Computed values

AgBr<sub>2</sub>Cl<sub>3</sub>Li<sub>2</sub>Na<sub>2</sub> (space group Imm2, No. 44) was studied in PBEsol, where its average distance from Li to its 6 nearest neighbors equals 2.723 Å. The neutral S self-interstitial (S<sub>i</sub>) in ordered Zr<sub>0.5</sub>Ti<sub>0.5</sub>S<sub>2</sub> (space group P-3m1, No. 164) (24-atom cell, chemical potentials of the pure elements) was studied in PET-OMat-S+D3(BJ) (machine-learned potential), where its defect formation enthalpy ΔH<sub>f</sub> equals 1.2 eV. Within LDA, the (110) facet of ordered K<sub>0.5</sub>Na<sub>0.5</sub>Au (space group P4/mmm, No. 123) (5.3 Å thick) (remark: doubtful: it includes the strain energy of another functional's geometry) is found to have a surface energy σ of 0.3 J/m². Within optB88-vdW, Mo2W2SeSTe6 (space group Cm) is found to have an enthalpy of mixing ΔH<sub>mix</sub> from the Imm2 end members WMoSTe<sub>3</sub> and WMoSeTe<sub>3</sub> of 0.338 meV/atom. The (100) surface of Mn2NiSi (space group I-4m2) (3.6 Å film) was studied in MACE-MPA-0 (machine-learned potential), where its surface energy σ equals 1.8 J/m². Li substituting for Ag (Li<sub>Ag</sub>) in AgAl<sub>4</sub>Ni<sub>2</sub>Ru (space group P4/mmm, No. 123) (substituted fraction x = 1/4) was studied in LDA, where its unit-cell edge length a equals 4.150 Å, its c-axis lattice parameter equals 5.875 Å, its ⟨d<sub>NN</sub>⟩ (dopant site, 8-fold coordination) equals 2.529 Å and its relative change in volume per atom equals -1.150 %. The (11-20) facet of α-germanium telluride (space group R3m, No. 160) (8.5 Å thick) was studied in SevenNet-0 (machine-learned potential), where its surface energy σ equals 0.3 J/m². Within PBE, Ba2NaAgCu2O4 (space group P-1) (remark: doubtful) is found to have a unit-cell parameter b of 6.391 Å and a c-axis lattice parameter of 6.793 Å. A neutral S vacancy (V<sub>S</sub>) (site 1 of 4) in Mo<sub>4</sub>S<sub>4</sub>SeTe<sub>3</sub> (space group P3m1, No. 156) (36 atoms/cell) was studied in r²SCAN+D3(BJ), where its theoretical energy separation between the highest filled and lowest empty states equals 0.000 eV. A neutral P vacancy (V<sub>P</sub>) in Al<sub>2</sub>NP (space group R3m, No. 160) (biaxially strained by +0.75% in the (0001) plane (ordered-cell indices), supercell of 28 atoms) was studied in PBEsol+D3(BJ), where its theoretical largest spacing between adjacent energy levels near the Fermi level equals 0.404 eV and its theoretical energy separation between the highest filled and lowest empty states equals 0.000 eV. The (110) facet of gallium phosphide (GaP) (5.8 Å thick) was studied in MS2 (remark: doubtful: it includes the strain energy of another functional's geometry), where its surface energy σ equals 0.9 J/m². Experiment gives it a surface energy of 0.94 J/m² ((110) face, fracture energy, fracture experiments). GeN<sub>8</sub>SiSnZn<sub>4</sub>Zr (space group P1, No. 1) was studied in r2SCAN, where its effective mass of electrons equals 0.27 m₀.